Simulation summary

At the scalar-relativistic ωB97M-V level, the Nb–Hg pair (neutral atoms, isolated) (lowest electronic state found, unrestricted calculation) (remark: unlike r2SCAN's) shows a N$_α$ − N$_β$ at R = 0.4 Å of 3, a N$_α$ − N$_β$ at R = 0.9 Å of 3 and a N$_α$ − N$_β$ at R = 1 Å of 3.
According to scalar-relativistic r2SCAN, the Ne–Al pair (neutral atoms, isolated) (lowest electronic state found, unrestricted calculation) has a N$_α$ − N$_β$ at R = 1.5 Å of 1, a N$_α$ − N$_β$ at R = 1.6 Å of 1, a N$_α$ − N$_β$ at R = 1.8 Å of 1, a N$_α$ − N$_β$ at R = 2 Å of 1, a N$_α$ − N$_β$ at R = 2.2 Å of 1 and a N$_α$ − N$_β$ at R = 2.4 Å of 1.
At the scalar-relativistic MP2 level, the Y–Ba pair (neutral atoms, isolated) (lowest electronic state found, unrestricted calculation) (remark: less sure, as one determinant describes the pair poorly; unlike r2SCAN's) shows a N$_α$ − N$_β$ at R = 2.2 Å of 1 and a N$_α$ − N$_β$ at R = 2.4 Å of 1.
According to scalar-relativistic r2SCAN, an isolated atom of technetium (lowest-lying state identified in unrestricted calculations) (remark: r2SCAN's free Tc atom has a configuration that isn't the lowest in CCSD(T)) has a net number of unpaired spins of 5 and a highest occupied orbital energy of -3.62 eV.
At the scalar-relativistic LDA level, the Ba–Bi pair (neutral atoms, isolated) (lowest electronic state found, unrestricted calculation) (remark: unlike r2SCAN's) shows a N$_α$ − N$_β$ at R = 0.7 Å of 3.
According to scalar-relativistic LDA, the Co–Ta pair (neutral atoms, isolated) (lowest electronic state found, unrestricted calculation) (remark: unlike r2SCAN's) has a N$_α$ − N$_β$ at R = 0.7 Å of 2 and a N$_α$ − N$_β$ at R = 1.2 Å of 2.
According to scalar-relativistic r2SCAN, the Ne–K pair (neutral atoms, isolated) (lowest electronic state found, unrestricted calculation) has a N$_α$ − N$_β$ at R = 2.8 Å of 1 and a N$_α$ − N$_β$ at R = 3 Å of 1.
At the scalar-relativistic Hartree-Fock level, an isolated system of two neutral ruthenium atoms (lowest electronic state found, unrestricted calculation) (remark: unlike r2SCAN's) shows a N$_α$ − N$_β$ at R = 2 Å of 2.
According to scalar-relativistic r2SCAN, an isolated pair of neutral Y and La atoms (lowest electronic state found, spin-unrestricted) has a N$_α$ − N$_β$ at R = 1.4 Å of 4, a N$_α$ − N$_β$ at R = 1.5 Å of 4, a N$_α$ − N$_β$ at R = 1.6 Å of 4, a N$_α$ − N$_β$ at R = 1.8 Å of 4, a N$_α$ − N$_β$ at R = 2 Å of 0.00 and a N$_α$ − N$_β$ at R = 2.2 Å of 0.00.
At the scalar-relativistic r2SCAN level, the Cl–Sb pair (neutral atoms, isolated) (lowest electronic state found, unrestricted calculation) shows a N$_α$ − N$_β$ at R = 2 Å of 2 and a N$_α$ − N$_β$ at R = 2.2 Å of 2.
At the scalar-relativistic r2SCAN level, the S–Re pair (neutral atoms, isolated) (lowest electronic state found, unrestricted calculation) shows a N$_α$ − N$_β$ at R = 1.2 Å of 1, a N$_α$ − N$_β$ at R = 1.3 Å of 1, a N$_α$ − N$_β$ at R = 1.4 Å of 1, a N$_α$ − N$_β$ at R = 1.5 Å of 1, a N$_α$ − N$_β$ at R = 1.6 Å of 1 and a N$_α$ − N$_β$ at R = 1.8 Å of 3.
According to scalar-relativistic r2SCAN, the Be–In pair (neutral atoms, isolated) (lowest electronic state found, unrestricted calculation) has a N$_α$ − N$_β$ at R = 0.9 Å of 3, a N$_α$ − N$_β$ at R = 1 Å of 3, a N$_α$ − N$_β$ at R = 1.1 Å of 3, a N$_α$ − N$_β$ at R = 1.2 Å of 3, a N$_α$ − N$_β$ at R = 1.3 Å of 3 and a N$_α$ − N$_β$ at R = 1.4 Å of 3.
According to scalar-relativistic ωB97M-V, the Ge–Bi pair (neutral atoms, isolated) (lowest electronic state found, unrestricted calculation) (remark: unlike r2SCAN's) has a N$_α$ − N$_β$ at R = 0.6 Å of 1.
At the scalar-relativistic ωB97M-V level, the Hf–Pb pair (neutral atoms, isolated) (lowest electronic state found, unrestricted calculation) (remark: unlike r2SCAN's) shows a N$_α$ − N$_β$ at R = 1.2 Å of 2 and a N$_α$ − N$_β$ at R = 1.5 Å of 0.00.
According to scalar-relativistic r2SCAN, the Y–Au pair (neutral atoms, isolated) (lowest electronic state found, unrestricted calculation) has a N$_α$ − N$_β$ at R = 0.8 Å of 2, a N$_α$ − N$_β$ at R = 0.9 Å of 2, a N$_α$ − N$_β$ at R = 1 Å of 2, a N$_α$ − N$_β$ at R = 1.1 Å of 2, a N$_α$ − N$_β$ at R = 1.2 Å of 2 and a N$_α$ − N$_β$ at R = 1.3 Å of 2.
According to scalar-relativistic CCSD(T), the C–Pd pair (neutral atoms, isolated) (lowest electronic state found, unrestricted calculation) (remark: unlike r2SCAN's) has a N$_α$ − N$_β$ at R = 0.6 Å of 0.00.